Calculated properties

Q: What does r2SCAN+rVV10 give for hexagonal calcium magnesium tin telluride Ca3MgSnTe5 [P63mc]?
A: The formation energy is -1.4 eV/atom.

Task: estimate the r2SCAN+rVV10 result for Zr3Si3TeSe2 [Pmmn].
Answer: formation energy -1.1 eV/atom

Task: estimate the r2SCAN+rVV10 result for orthorhombic Sr5As2Te2 [Cmcm].
Answer: formation energy -1.6 eV/atom

Task: estimate the r2SCAN result for tetragonal cobalt tantalum oxide CoTaO4 [I41md].
Answer: formation energy -2.3 eV/atom